DFT results

r2SCAN+rVV10 run on Ga4Bi3As (space group P-43m) finished: shear modulus of elasticity = 27 GPa, Young's modulus E = 69 GPa
DD-RSH-CAM with spin-orbit coupling run on Si2Se (space group Cmcm) finished: calculated electronic band gap = 0.72 eV